DFT results

When WInO4 [Cmmm] is calculated with r2SCAN+U (remark: the magnetic order is undecided), the largest atomic moment is 0.45 μB, the magnetisation is 0.16 T and the lead of parallel spins over the best other order is 0.0 meV per magnetic atom.